DFT results

Task: estimate the r²SCAN result for tetragonal ScFe2Sn (I4/mmm, tetragonal).
Answer: E_form -0.04 eV per atom

Task: estimate the r²SCAN result for Ca2CrN3 (P-1).
Answer: E_form -1.16 eV per atom

Task: estimate the r²SCAN result for orthorhombic Ta2NbCo3Si3 (Imm2, orthorhombic).
Answer: E_form -0.62 eV per atom

Task: estimate the r2SCAN+rVV10 result for LiPt2Al (Fm-3m).
Answer: E_form -0.97 eV per atom

Q: What does r²SCAN give for tetragonal TlInGa2N4 (I-42m, tetragonal)?
A: The E_form is -0.05 eV per atom.

Task: estimate the r²SCAN result for trigonal Hf2Zr2Tl3B3 (P3m1, trigonal).
Answer: E_form -0.48 eV per atom

Q: What does r²SCAN give for rhombohedral (NH4)3KSn4F12 (R3, rhombohedral)?
A: The E_form is -1.61 eV per atom.

Q: What does HSE06 give for triclinic HgZn12Hf11O36 (P1, triclinic)?
A: The E_form is -2.50 eV per atom.

Q: What does r²SCAN give for hexagonal Zr6AlSn (P-6m2, hexagonal)?
A: The E_form is -0.34 eV per atom.

Task: estimate the HSEsol result for trigonal Ca6HgZn14Sb14 (P-3, trigonal) (NSP calculation).
Answer: E_form -0.46 eV per atom

Task: estimate the r²SCAN result for Ag2BeSiTe4 (I-4).
Answer: E_form -0.20 eV per atom

Task: estimate the r²SCAN result for tetragonal TaNi4IrBi2 (P4/mmm, tetragonal).
Answer: E_form -0.20 eV per atom

Q: What does r2SCAN+rVV10 give for rhombohedral germanium (R-3m, rhombohedral)?
A: The E_form is 0.04 eV per atom.

In experiments on BN (P63/mmc), the formation enthalpy is -59.97 kcal/mol (hexagonal, 298 K, fluorine combustion calorimetry).
Task: estimate the r2SCAN+D4 result for h-boron nitride (P63/mmc, hexagonal).
Answer: E_form -1.40 eV per atom

When V2O5 (orthorhombic, Pmmn) is measured, the formation enthalpy is -1551 kJ/mol (298 K).
Task: estimate the r2SCAN+rVV10 result for V2O5 (P4/n).
Answer: E_form -2.51 eV per atom

Task: estimate the r²SCAN result for monoclinic KCu2H3P2O8F2 (C2/m, monoclinic).
Answer: E_form -1.83 eV per atom